fluorite-type tin(IV) oxide / MACE-MPA-0 (machine-learned potential) / E_form: -1.61 eV atom⁻¹ [observed: SnO2 (tetragonal, P42/mnm): formation enthalpy = -2.006 eV/atom (298 K)]